Q: What does r2SCAN+rVV10 give for the 16-formula-unit cell of α-PbO$_2$-phase TiO$_2$ containing 1 Zn and 2 Ta in place of Ti atoms (energetically preferred among sampled configurations, mechanically free, C2 structure) (remark: not checked against measurements; the α-PbO2-type cell's phonons weren't tested)?
A: The shortest unit-cell edge is 4.567 Å, the second-longest lattice constant is 4.917 Å, the maximum cell edge length, max(a, b, c) is 5.535 Å, the volume per f.u. is 31.07 Å3 and the maximum displacement from an ideal lattice site is 0.12 Å.